polar orthorhombic (Pca21) HfO2 with Sm on 6.25% of the cation sites and compensating vacancies on 1.56% of the O sites (stress-free, one quasi-random Hf30Sm2O63 cell, single domain, axis 1 the long one and 3 along the polarization as counted from fluorite) was studied in LDA (remark: not checked against measurements), where its d33 equals -3.0 pm/V, its d31 equals -0.9 pm/V, its d32 equals -2.1 pm/V, its d15 equals -1.5 pm/V, its d24 equals 7.6 pm/V and its d33,f with in-plane substrate clamping, along c equals -4.06 pm/V.

Within r2SCAN, Si in an interstitial position in ordered Hf0.5Zr0.5O2 in #4 (an ordered alloy) (remark: the guest may have taken a host atom's site) is found to have a Si–Zr nearest-neighbour bond length for charge -4 of 2.42 Å.

Within HSE06, interstitial H next to interstitial O in α-quartz SiO2 in P3221 (charge 0, spin 1/2, about C1 symmetry, nucleus: Si with 4 O at 1.60 to 1.64 Å, 2.68 Å from the atom with the most spin) (remark: the isotropic part lacks core polarization) is found to have a ²⁹Si isotropic hyperfine coupling constant of 5.93 MHz and a ²⁹Si anisotropic hyperfine parameter b (with A∥ = a + 2b) of -0.77 MHz.

Within PBE0-D3(BJ)/SMD//B3LYP-D4 with 12 explicit outer waters, the reaction [Y(HO2)(H2O)6]²⁺ ⇌ [Y(HO2)(OH)(H2O)5]⁺ + H⁺ in aqueous solution (ligand, in any protonation state: peroxide) (remark: the same calculation in ωB97M-V/SMD missed its lab check; the method's mean absolute error on like measurements is 2.2 log units) is found to have an ionisation constant pKa at 25 °C of 3.6.

Within r2SCAN on r2SCAN+rVV10 geometries, the adsorbed product of the step SiMe3(NMe2) → SiMe3* + NMe2* on bare anatase TiO2(101) (coverage 0.86 per nm²) (remark: the product may have lower forms) is found to have a ΔE_vac relative to the adsorbate-free surface of -0.87 eV.

Within rev-vdW-DF2//r2SCAN+rVV10, adsorbed Mo(C6H6)2 on β-Si3N4(0001) with surface densities of 6.0 nm⁻² NH2 and 6.0 nm⁻² NH (coverage 0.67 per nm², intact) (remark: not checked against measurements) is found to have an adsorbate binding energy Eb (more negative = stronger binding) of -0.52 eV.

Within rev-vdW-DF2 + harmonic transition-state theory, F migration (inward) at Mo3Si(110) (Si termination) (1.5 F atoms/nm², from its most stable site up to 2.15 Å deep to that 2.15 to 4.3 Å deep) (remark: not checked against measurements) is found to have a decimal logarithm of the rate constant k in reciprocal seconds at 200 °C of 6.8, a decimal logarithm of the rate constant k in reciprocal seconds at 300 °C of 7.8 and a decimal logarithm of the rate constant k in reciprocal seconds at 400 °C of 8.5.

Within ωB97M-V//ωB97X-D3(BJ), the gas-phase dissociation V(SH)2⁺ → V(SH) + SH⁺ (remark: not checked against measurements) is found to have an energy of dissociation at 0 K of 5.70 eV.